Computed values

HfCo₂Ga (P6₃/mmc), Vac(Co)× defect, 32-atom cell / r2SCAN / mean radial shift ⟨Δr⟩ of the defect's first neighbours (negative if inward) -0.027 Å / maximum host-atom displacement Δr_max 0.292 Å
Ba₃Al₂Sn₃ (P2₁/m), Sn(Al)× defect, 32-atom cell / r2SCAN / mean radial shift ⟨Δr⟩ of the defect's first neighbours (negative if inward) 0.117 Å / maximum host-atom displacement Δr_max 0.196 Å
Ti₇WCu₈ (Amm2), Vac(Ti)× defect (site 5 of 5), 32-atom cell / r2SCAN / mean radial shift ⟨Δr⟩ of the defect's first neighbours (negative if inward) -0.085 Å / maximum host-atom displacement Δr_max 0.247 Å
Sn₅Ge₉ (Cm), Vac(Sn)× defect (site 2 of 5), 42-atom cell / r2SCAN / mean radial shift ⟨Δr⟩ of the defect's first neighbours (negative if inward) -0.463 Å / maximum host-atom displacement Δr_max 0.493 Å